DFT results

At the LDA level, rutile-phase TiO2 doped substitutionally with 2 Y in place of Ti and interstitially with 2 Li per 8 formula units (most stable arrangement identified, C2 cell fully relaxed at 0 GPa) (remark: not checked against measurements) shows a calculated VBM–CBM gap of 2.5 eV.
At the PBEsol level, the band of the rock of CH3 bonded to Si (mixed with the bend of OH bonded to Si; antisymmetric Si-C stretch of CH3 bonded to Si; the highest in wavenumber of 3 such; 14 modes per cell) on trimethylsilylated α-cristobalite SiO2(101) (2.4 OSiMe3/nm², 2.4 OH/nm²) (1.6 nm² per periodic cell) (remark: such values missed their lab check in r2SCAN+rVV10; one of several forms of this termination) shows an intensity-weighted mean harmonic frequency of 832 1/cm.
At the rev-vdW-DF2 level, Ru(tmm)(CO)3 adsorbed on Ru(0001) precovered with 3.8 NH per nm² (1.59 nm² cell, tmm: trimethylenemethane) (remark: an adsorbed state may be short-lived) shows a total net Bader charge summed over the adsorbate atoms of -1.21 e, a work function change upon adsorption, ΔΦ of 0.01 eV and a highest harmonic vibrational frequency of the adsorbate of 3103 1/cm.
According to r2SCAN-D4//ωB97X-D3(BJ), the gas-phase dissociative ionization e⁻ + AsH2(tBu) → AsH2 + tBu⁺ + 2 e⁻ (remark: not checked against measurements) has a thermochemical reaction threshold ΔE(0 K) of 8.90 eV.